Calculated properties

| Crystal | Space group | System | Functional | Result |
|---|---|---|---|---|
| ordered W0.5Mo0.5S2 | - | 2D slab, +3% uniaxial strain in its plane, at right angles to a shortest lattice vector | HSE | theoretical Eg (direct) 2.200 eV |
| MgGeO2 | P4mm | at 3 GPa | rev-vdW-DF2 | cell parameter a 3.741 Å; unit-cell parameter c 3.906 Å; mass density 3.917 g/cm³; average distance from each atom to its closest neighbor 1.996 Å; shortest Mg–neighbor distance in the first coordination shell 1.969 Å; d_max from Mg to its first coordination shell 1.969 Å |